First-principles data

With transition-state theory on rev-vdW-DF2//r2SCAN+rVV10, we obtain for the reaction MoH2(C5H5)* + H2 → MoH3(C5H5)* + H* (with that H on an atom that held the fragment) on methylated amorphous SiO2 (a model of SiOCH), with 2.8 Si-CH3 and 1.4 OH per nm², carrying the product of O-H* + MoCp2H2 → O-MoH2(C5H5)* + CpH (supercell area 1.45 nm², p_gas = 10 Pa) (remark: not checked against measurements; one patch of a glass that a learned potential made; the slab may have a lower form; with estimated vibrations) an Arrhenius activation energy of the reaction from the adsorbed state at 250 °C of 1.45 eV, a common logarithm of the forward reaction rate coefficient (per second, from the adsorbed state) at 250 °C of -0.7 and a log10 of the site-normalized forward reaction rate in s⁻¹ at 250 °C, treating the reaction as irreversible of -10.2.

With r2SCAN+rVV10, we obtain for TiI4 adsorbed on a full inhibitor layer of aniline (bound by aniline → C6H6N* + ½ H2; 4.5 per nm²), less one molecule per cell, on pristine (100) surface of TiN (1.78 nm² supercell) (remark: not checked against measurements) a molecular E_ads, negative for exothermic adsorption of -0.72 eV.

Calculations on SiCl4 adsorbed on Ge(100)-2×1:H, with a single H on every dimer atom (1.28 nm² supercell) with ωB97M-V//r2SCAN+rVV10 (remark: not checked against measurements) yield a molecular E_ads, negative for exothermic adsorption of -0.44 eV.

With r2SCAN+rVV10, we obtain for the reaction Ru(EtCp)2 → C14H17Ru* + H* (by C-H scission; Ru(EtCp)2 = bis(ethylcyclopentadienyl)ruthenium) at a full inhibitor layer of 1,3-diisopropylimidazol-2-ylidene (bound by IiPr → C9H15N2* + ½ H2; 1.9 per nm²) on Ru(0001) (clean surface) (1.57 nm² supercell) a TS bond length of the reacting C–H pair of 1.41 Å, a TS bond length of the reacting H–Ru pair of 2.34 Å and a TS bond length of the reacting C–Ru pair of 2.35 Å.

With optB88-vdW//r2SCAN+rVV10, we obtain for the reaction O-H* + Ru(EtCp)2 → O-Ru(EtCp)* + EtCpH (Ru(EtCp)2 = bis(ethylcyclopentadienyl)ruthenium) at a full inhibitor layer of aniline (bound by aniline + OH* → C6H6N* + H2O; 4.3 per nm²) on amorphous InGaZnO4 with 6.9 OH per nm² (1.16 nm² cell) (remark: not checked against measurements; a higher saddle may lie on the way; one patch of a glass that a learned potential made; the slab has a lower form) a transition-state energy relative to the separated reactants of 2.81 eV, a surface reaction barrier starting from the adsorbed state of 3.82 eV and an increase in TS energy caused by the inhibitor, relative to the uninhibited surface, each at its best site of 2.49 eV.

Calculations on the reaction C4H9S* → C4H8 + SH* at a full inhibitor layer of butanethiol (bound by BuSH + OH* → C4H9S* + H2O; 5.7 per nm²) on Co native oxide surface model: wurtzite CoO(0001), 5.7 OH/nm², all bridging (1.40 nm² supercell) with transition-state theory on r2SCAN+rVV10 (remark: this method missed its lab check on layers' densities and losses; a lower path may exist; a structure isn't fully relaxed) yield an Arrhenius E_a,fwd at 250 °C of 1.92 eV, a log10(A/s⁻¹) for the forward reaction at 250 °C of 13.7, a log10[k₊ (s⁻¹)] for the forward reaction at 250 °C of -4.8 and a log10(k_rev/s⁻¹) at 250 °C of 1.5.

With r2SCAN+rVV10, we obtain for the reaction Hf(NMe2)4 → C8H23HfN4* + H* (by C-H scission, on the surface's metal atoms; Hf(NMe2)4 = tetrakis(dimethylamido)hafnium) on bare TaN(100) (cubic, distorted) (1.54 nm² supercell) (remark: a structure isn't fully relaxed; the ideal slab's distortion is peculiar to this cell) a Bader atomic charge of the C atom taking part in the reaction, at the transition state of 0.11 e and a Bader atomic charge of the H atom taking part in the reaction, at the transition state of -0.24 e.

Calculations on the reaction HfCp2Me2 → Hf(C5H5)2Me* + Me* (HfCp2Me2 = bis(cyclopentadienyl)dimethylhafnium) at a full inhibitor layer of acetic acid (bound by AcOH → C2H3O2* + ½ H2; 6.7 per nm²), less one molecule per cell, on Cu(111) (clean surface) (1.48 nm² supercell) with r2SCAN+rVV10 (remark: not checked against measurements; the inhibitors move aside, over an unknown barrier) yield a reaction energy to the adsorbed products, relative to the separated reactants of 0.60 eV.

With transition-state theory on rev-vdW-DF2//r2SCAN+rVV10, we obtain for the reaction [C6H6N]H* + Ru(EtCp)2 → [C6H6N]Ru(EtCp)* + EtCpH (Ru(EtCp)2 = bis(ethylcyclopentadienyl)ruthenium) at a full inhibitor layer of aniline (bound by aniline → aniline*; 3.3 per nm²), less one molecule per cell, on non-crystalline HfO2 with an areal fluorine density of 6.7 atoms nm⁻² (supercell area 1.19 nm², p_gas = 10 Pa) (remark: not checked against measurements; an unconfirmed saddle; one patch of a glass that a learned potential made; other bonds change too; the slab has a lower form; with estimated vibrations) an Arrhenius activation energy of the reaction from the adsorbed state at 250 °C of 2.95 eV, a common logarithm of the forward reaction rate coefficient (per second, from the adsorbed state) at 250 °C of -15.1, a log10(k_rev/s⁻¹) at 250 °C of 4.8 and a base-10 logarithm of the reactive sticking coefficient, 250 °C of -25.1.

Calculations on W(CO)6 adsorbed on a full inhibitor layer of butanethiol (bound by BuSH → C4H9S* + ½ H2; 6.1 per nm²) on W(110) (clean surface) (supercell area 1.48 nm², p_gas = 10 Pa) with transition-state theory on r2SCAN+rVV10 (remark: not checked against measurements; with estimated vibrations) yield a log10 of the fractional coverage of physisorbed or chemisorbed intact molecules in equilibrium with the gas at 250 °C, not counting reactions of -10.4.

Calculations on MoCl5 adsorbed on a full inhibitor layer of 1,2-ethanedithiol (bound by ethanedithiol + OH* → C2H5S2* + H2O; 2.7 per nm²) on a-Al2O3 (7.2 OH/nm²) (1.11 nm² supercell) with r2SCAN+rVV10 (remark: one patch of a glass that a learned potential made; the reference layer relaxed to a lower form; the slab has a lower form) yield a minimum Mo(molecule)–S(inhibitor) distance of 2.53 Å, a precursor Mo height relative to the top of the undisturbed layer (highest heavy atom) of 0.3 Å and a Bader charge of the adsorbate of -0.34 e.

With r2SCAN+rVV10, we obtain for the reaction [C4H9S]* + Hf(NMe2)4 → NMe2* + [C4H9S]Hf(NMe2)3 (Hf(NMe2)4 = tetrakis(dimethylamido)hafnium) at a full inhibitor layer of butanethiol (bound by BuSH → C4H9S* + ½ H2; 7.0 per nm²) on Rh(111) (clean surface) (0.99 nm² supercell) (remark: not checked against measurements; a surface atom is drawn up, over an unknown barrier; an inhibitor lifts off the surface, over an unknown barrier; from a constrained structure, not a true saddle; r2SCAN+rVV10's magnetism here may be an artefact) a transition-state energy relative to the separated reactants of 3.30 eV and a surface reaction barrier starting from the adsorbed state of 3.83 eV.

With transition-state theory on r2SCAN+rVV10, we obtain for the reaction MoCl5 → MoCl4* + Cl* at a full inhibitor layer of hexanethiol (bound by HexSH → C6H13S* + ½ H2; 5.9 per nm²) on Mo(110) (clean surface) (supercell area 1.54 nm², p_gas = 10 Pa) (remark: not checked against measurements; each molecule is taken to wait as the bound ion; from a constrained structure, not a true saddle; the adsorbed precursor is ionized, so this holds only at about one per cell; the inhibitors move aside, over an unknown barrier; the product can fall back, so it assumes a further step that takes 1 s; the top may be a constrained point on the way into the layer; with estimated vibrations) a common logarithm of the net per-site reaction rate in s⁻¹ at 250 °C, competition from other reactions ignored of -9.4, a common logarithm of the net per-site reaction rate in s⁻¹ at 400 °C, competition from other reactions ignored of -7.3 and a common logarithm of the net per-site reaction rate in s⁻¹ at 550 °C, competition from other reactions ignored of -7.8.

Calculations on the reaction Mo(NMe2)3* + H2 → MoH(NMe2)2* + HNMe2 on β-Si3N4(0001) with 6.0 OH and 6.0 NH per nm², carrying the product of O-H* + Mo(NMe2)4 → O-Mo(NMe2)3* + HNMe2 (supercell area 1.50 nm², p_gas = 10 Pa) with transition-state theory on rev-vdW-DF2//r2SCAN+rVV10 (remark: not checked against measurements; the precursor's own reaction is doubtful; the slab has a lower form) yield a log10(k_rev/s⁻¹) at 250 °C of 8.3 and a base-10 logarithm of the reactive sticking coefficient, 250 °C of -13.6.

Calculations on the reaction [C4H9S]* + HfCl4 → Cl* + [C4H9S]HfCl3 at a full inhibitor layer of butanethiol (bound by BuSH → C4H9S* + ½ H2; 5.7 per nm²) on bare Ir(111) (1.59 nm² cell, gas at 10 Pa) with transition-state theory on optB88-vdW//r2SCAN+rVV10 (remark: not checked against measurements; from a constrained structure, not a true saddle; the top may be a constrained point on the way into the layer; with estimated vibrations) yield a common logarithm of the net per-site reaction rate in s⁻¹ at 150 °C, competition from other reactions ignored of -31.9, a common logarithm of the net per-site reaction rate in s⁻¹ at 250 °C, competition from other reactions ignored of -25.8 and a common logarithm of the net per-site reaction rate in s⁻¹ at 350 °C, competition from other reactions ignored of -21.6.

Calculations on the reaction C4H9S* → C4H9* + S* at a full inhibitor layer of butanethiol (bound by BuSH → C4H9S* + H*; 2.5 per nm²) on pristine (100) surface of TiC (1.21 nm² supercell) with r2SCAN+rVV10 yield a Bader atomic charge of the Ti atom taking part in the reaction, at the transition state of 1.77 e, a Bader atomic charge of the C atom taking part in the reaction, at the transition state of -0.11 e and a Bader atomic charge of the S atom taking part in the reaction, at the transition state of -0.38 e.

Calculations on HfCl4 adsorbed on a full inhibitor layer of aniline (bound by aniline + OH* → C6H6N* + H2O; 3.3 per nm²) on hydroxylated (0001) surface of hexagonal La2O3 with 10.0 OH groups per nm² (supercell area 1.20 nm², p_gas = 10 Pa) with transition-state theory on HSE06-D3(BJ)//r2SCAN+rVV10 (remark: not checked against measurements; the slab has a lower form; the surface has many forms, and lower ones may exist; with estimated vibrations) yield a log10 of the fractional coverage of physisorbed or chemisorbed intact molecules in equilibrium with the gas at 250 °C, not counting reactions of -7.4.

Calculations on the reaction O-[C3H9Si]* + MoCl5 → O-MoCl4* + [C3H9Si]Cl at a full inhibitor layer of (dimethylamino)trimethylsilane (bound by SiMe3(NMe2) + H* → SiC3H9* + C2H7N; 2.7 per nm²), less one molecule per cell, on amorphous MoO3, OH coverage 4.1 nm⁻² (native MoOx model) (1.46 nm² supercell) with r2SCAN+rVV10 (remark: may be too low, as electrons probably enter the slab's coarsely sampled conduction band; one patch of a glass that a learned potential made) yield a TS bond length of the reacting Si–Cl pair of 2.47 Å, a TS bond length of the reacting Mo–O pair of 2.11 Å, a TS bond length of the reacting Si–O pair of 2.34 Å and a TS bond length of the reacting Mo–Cl pair of 2.40 Å.

Calculations on H2 adsorbed on amorphous WO3 with 4.1 OH per nm² (a model of tungsten's native oxide), carrying the product of O-H* + Ru(EtCp)(NC4H4) → O-Ru(EtCp)* + pyrrole (1.46 nm² supercell) with transition-state theory on HSE06-D3(BJ)//r2SCAN+rVV10 (remark: not checked against measurements; includes a rearrangement of the surface; one patch of a glass that a learned potential made; the reference surface relaxed to a lower form) yield an Arrhenius activation energy of molecular desorption at 250 °C of 0.51 eV, a common logarithm of k_des in s⁻¹ for the molecularly adsorbed species leaving intact at 150 °C of 9.2, a common logarithm of k_des in s⁻¹ for the molecularly adsorbed species leaving intact at 250 °C of 10.3, a common logarithm of k_des in s⁻¹ for the molecularly adsorbed species leaving intact at 350 °C of 11.1 and a common logarithm of k_des in s⁻¹ for the molecularly adsorbed species leaving intact at 450 °C of 11.7.

Calculations on the reaction HfCp(NMe2)3 → Hf(C5H5)(NMe2)2* + NMe2* (HfCp(NMe2)3 = (cyclopentadienyl)tris(dimethylamido)hafnium) on hydroxylated (0001) face of hexagonal wurtzite ZnO with OH in bridging positions at 5.6 groups per nm² (1.08 nm² supercell) with HSE06-D3(BJ)//r2SCAN+rVV10 (remark: r2SCAN+rVV10 missed its lab check on barriers; a lower, reacted state exists; includes a rearrangement of the surface; the adsorbed molecule has a nearly broken bond; the polar slab has an unscreened field; the saddle may be that of another motion) yield a surface reaction barrier starting from the adsorbed state of 0.74 eV.

With RPBE//r2SCAN+rVV10, we obtain for the reaction HfCp(NMe2)3 → Hf(C5H5)(NMe2)2* + NMe2* (HfCp(NMe2)3 = (cyclopentadienyl)tris(dimethylamido)hafnium) on bare Pt(111) (1.07 nm² cell) (remark: not checked against measurements; its electronic state is in doubt; other bonds change too) a reaction energy to the adsorbed products, relative to the separated reactants of 0.79 eV.

With transition-state theory on rev-vdW-DF2//r2SCAN+rVV10, we obtain for the reaction N-H* + MoOCl4 → N-MoOCl3* + HCl on dimerized Si(100)-(2×1) slab bearing one NH2 per dimer along one side of the row and one H per dimer along the other (supercell area 1.18 nm², p_gas = 10 Pa) (remark: this method missed its lab check on sticking probabilities; the path was followed in a higher electronic state) a base-10 logarithm of the reactive sticking coefficient, 250 °C of -0.1.